First-principles data

crystal, symmetry, functional, "ωp,min over all directions [eV]", intraband plasma frequency maximised over crystal directions [eV], plasma frequency along the a axis [eV], ωp (E ∥ b) [eV], "ωp,c [eV]", root-mean-square Fermi speed ⟨v_F²⟩^(1/2) [10⁵ m/s]
monoclinic Zr₈GeSi₇, "Cm, no. 8", DFT-r2SCAN, 2.70, 2.76, 2.74, 2.74, 2.72, 4.89
hexagonal Hf₄AsN₄Te, "P6̄m2, no. 187", DFT-r2SCAN, 0.08, 3.34, 3.34, 3.34, 0.08, 5.35
LiTiTa3N5, Pmm2, DFT-r2SCAN, 2.01, 2.95, 2.83, 2.01, 2.95, 3.31
hexagonal La₃Ge₅, "P6̄2c, no. 190", DFT-r2SCAN, 1.23, 2.92, 2.92, 2.92, 1.23, 4.95
orthorhombic HfGe, "Pnma, no. 62", DFT-r2SCAN, 2.44, 2.66, 2.44, 2.66, 2.58, 5.26
monoclinic U₄Zr₅C₉, "C2/m, no. 12", DFT-r2SCAN, 1.98, 2.32, 2.07, 2.32, 2.02, 2.50
monoclinic Hf₂Zr₂TiC₃N₂, "C2/m, no. 12", DFT-r2SCAN, 4.95, 5.91, 5.06, 5.91, 4.95, 7.47